Simulation summary

Crystal & System & Method & Remark & Arrhenius-form activation energy for release of the gaseous product from the surface at 250 °C [eV] & log10 of the first-order rate constant for desorption of the gaseous product in s⁻¹ at 250 °C \\
\hline
amorphous SiO2 with 4.1 OH per nm² & reaction O-H* + SiMe3(OMe) → O-SiMe3* + MeOH (SiMe3(OMe) = methoxytrimethylsilane), 1.45 nm² cell, gas at 10 Pa & transition-state theory on rev-vdW-DF2//r2SCAN+rVV10 & not checked against measurements; one patch of a glass that a learned potential made; the slab has a lower form & 0.30 & 12.8 \\
a-HfO2 (6.7 OH/nm²) & reaction [C6H5S]* + HfCl4 → Cl* + [C6H5S]HfCl3 at a full inhibitor layer of benzenethiol (bound by PhSH + OH* → C6H5S* + H2O; 4.2 per nm²), less one molecule per cell,, A = 1.19 nm², P = 10 Pa & transition-state theory on ωB97M-V//r2SCAN+rVV10 & not checked against measurements; in the adsorbed product the ligand only bridges to the surface; one patch of a glass that a learned potential made; with estimated vibrations & 1.04 & 10.0 \\